{"compound": "AlCu2S4Tl", "space_group": "I-4, tetragonal", "method": "r²SCAN", "volume [Å³/atom]": 20}